Computed values

* low-density amorphous InGaZnO₄ (5.24 g/cm³), Zn atom (bonded to 4 O; 2.19 Å from the defect) at an O vacancy holding two H (charge +2; as one H on metal and a hydroxyl; the missing O was bonded to 2 In and 2 Zn; nearest metals In at 2.0 Å, In at 2.2 Å, Zn at 2.2 Å, Zn at 2.3 Å and Ga at 3.4 Å): LAK on r²SCAN geometries (remark: such values missed their lab check; a learned potential made the glass) ⁶⁷Zn NMR quadrupolar coupling parameter C_Q 35.7 MHz